| Formula | Space group | Case | Theory | Remark | Result |
|---|---|---|---|---|---|
| Ca2 Ge1 N4 Si1 | I$\bar{4}$ | aluminum atom occupying a germanium lattice site (Al$_{\mathrm{Ge}}$) | DFT-HSE06 | - | (-1/0) charge transition level above the VBM 0.65 eV; (-1/0) charge transition level below the CBM 4.36 eV |
| 1T-SnSe$_2$ | - | gallium atom occupying a tin lattice site (Ga$_{\mathrm{Sn}}$) | DFT-HSE06 | further charges may be stable | (-1/+1) charge transition level above the VBM 0.50 eV; (-1/+1) charge transition level below the CBM 0.81 eV |
| C2 Li1 O2 | C2/m | vacancy on the carbon sublattice (V$_{\mathrm{C}}$), crystallographic site 4i, (x, y, z) = (0.36, 0, 0.33) | DFT-HSE06 | - | (0/+1) charge transition level above the VBM 0.95 eV; (0/+1) charge transition level below the CBM 2.75 eV; (-1/0) charge transition level above the VBM 2.97 eV; (-1/0) charge transition level below the CBM 0.73 eV |
| monoclinic HfO$_2$ | P2$_1$/c | magnesium–indium defect pair (Mg$_{\mathrm{Hf}}$–In$_{\mathrm{Hf}}$) | PBE0 | the host may rearrange around In_Hf–Mg_Hf(+1); the host may rearrange around In_Hf–Mg_Hf(0) | (0/+1) charge transition level above the VBM 0.82 eV |
| tin tungsten oxide Sn$_2$WO$_5$ | P2$_1$/c | (110) surface plane, SnO termination above O, half a layer of Sn$_2$O$_2$ and SnWO, from the bulk band edges | DFT-HSE06 | - | electron affinity (EA) 3.33 eV |
| iron silicide FeSi$_2$ | P4/mmm | dilute boron atom occupying a silicon lattice site (B$_{\mathrm{Si}}$) | DFT-r2SCAN | with a chemical potential of -0.09 eV for the replaced atom | enthalpy of dissolution of the solute from its elemental form 1.01 eV |
| Pa1 S4 Sb1 | C2/m | - | DFT-HSE06 | - | calculated band gap energy E$_g$ of the free-standing monolayer 1.99 eV |
| (10$\bar{1}$) double perovskite Sr$_2$CaIrO$_6$ surface | - | O termination above O and O, from the bulk band edges | DFT-r2SCAN | - | electron affinity (EA) 4.76 eV |